Simulation summary

open-framework Si (Si24) in Cmcm, +3.38% shear strain between [010] and [001] / TASK / theoretical band gap: 0.9 eV [expt.: unstrained Si (Si24, orthorhombic, Cmcm): band gap = 1.3 eV (direct, approximate value)]
tetragonal SnPt2Sc in P4/mmm, no. 123 / PBEsol+SOC / theoretical band gap: 0.0 eV